rev-vdW-DF2 gives the reaction RuCl2(CO)3* + Al* -> RuCl(CO)3* + AlCl* on aluminum-terminated RuAl(100) precovered with 14.9 Al/nm² (slab cell with a surface area of 1.61 nm²) (remark: this method missed its lab check on clean surfaces' barriers; the surface itself rearranges; the layer is metastable; no saddle was found on the path; the clean surface's cell may differ in width) an E_max(covered) − E_max(clean) along the proposed path, each referenced to the gas of -0.18 eV.
RPBE//rev-vdW-DF2 predicts that the reaction Rh(CH2CHCHCH2)(Cp)* → Rh(Cp)* + CH2CHCHCH2* on Rh(111) precovered with 12.7 H per nm² (slab cell with a surface area of 1.57 nm²) (remark: no saddle was found on the path; the clean surface's value is doubtful) has an E_max(covered) − E_max(clean) along the proposed path, each referenced to the gas of 1.63 eV.